Simulation summary

Ag(i) in Ta (space group P42/mnm) was studied in RPBE on r²SCAN geometries (remark: not checked against measurements), where its solution energy of Ag relative to bulk Ag equals 4.29 eV.